Computed values

Within r2SCAN, Li12MgZn12In4Ge16 in No. 217 is found to have a formation energy from the elements of -0.13 eV/atom.